Calculated properties

Al2O3: α-Al2O3 with 1 C, 2 O and 2 H added, and 1 Al removed, in charge state −1, structure 59f22d; PBEsol; energy from the start: -2.19 eV
CsLi4Pb2Cl13 (space group P-1); HSE; calculated least direct gap: 2.45 eV
orthorhombic Ac₂RuAl (001) surface (space group Pmmn); r2SCAN+rVV10; work function: 2.51 eV
orthorhombic BaNiGa (space group Pnma); r²SCAN; net moment: 0.00 μB per atom
rhombohedral YBiO₃ (space group R3̄); r2SCAN+D4; net moment: 0.00 μB per atom
orthorhombic Sr₃Pd₂As₃ (space group Cmcm); r²SCAN; net moment: 0.00 μB per atom
hexagonal BaAgGe (0001) surface (space group P6₃/mmc); r²SCAN; work function: 1.55 eV
rhombohedral Eu₂BN₂Cl (space group R3̄m); r²SCAN; energy of formation: -1.69 eV per atom